Computed values

HSE06 predicts that substitutional Fe in c-silicon (charge +1, spin 3/2, about Cs symmetry, nucleus: Si with 3 Si at 2.32 to 2.37 Å and 1 Fe at 2.39 Å, 2.39 Å from the atom with the most spin, mean of 2 alike) (remark: not fully relaxed; may be spin-contaminated; not a gapped ground state in this method; sensitive to the k-mesh) has an integrated spin magnetization in the atom's Voronoi volume of -0.168 electrons, a s-orbital spin population in the atom's PAW sphere of -0.013 electrons, a site-projected net spin of p character (PAW sphere) of -0.082 electrons and an atomic d spin population ρ_d (PAW sphere) of 0.002 electrons.